gallium nitride, interstitial Ti, charge +2, spin 1, about C3v symmetry, nucleus: Ga with 4 N at 1.82 to 2.12 Å and 1 Ti at 2.34 Å, 2.34 Å from the atom with the most spin, mean of 3 alike | HSE06 (remark: the isotropic part lacks core polarization) | Fermi contact term for ⁶⁹Ga 29.8 MHz | anisotropic part (A∥ − a_iso)/2 of the ⁶⁹Ga hyperfine interaction 7.83 MHz
β-gallium(III) oxide, interstitial N, charge +1, spin 1, about Cs symmetry, nucleus: Ga with 4 O at 1.83 to 1.86 Å, 3.08 Å from the atom with the most spin | r2SCAN on HSE06 geometries (remark: the isotropic part lacks core polarization; in a test radical the isotropic part was over 25% off the all-electron value) | Fermi contact term for ⁶⁹Ga -4.73 MHz | anisotropic part (A∥ − a_iso)/2 of the ⁶⁹Ga hyperfine interaction 0.32 MHz